Computed values

According to GGA-PBEsol, YFe₂GeP (I4mm, tetragonal) has a calculated bandgap energy of 0.0 eV.
According to r²SCAN, Au₂Ag₃ (C2/m, monoclinic) has a lattice parameter along the a axis of 9.148 Å, a lattice constant b of 4.111 Å, a unit-cell edge length c of 6.468 Å, a mass density of 13.72 g/cc, an average nearest-neighbour interatomic distance of 2.894 Å and a conventional unit cell angle β of 134.4 deg.
At the r²SCAN level, PbZrO₃ (Pbam, orthorhombic) shows an enthalpy of formation of -2.7 eV per atom.
At the HSE level, NbWTi4Si2C8 (Pm) shows a DOS near EF (about ±0.4 eV) of 0.182 states/eV per atom.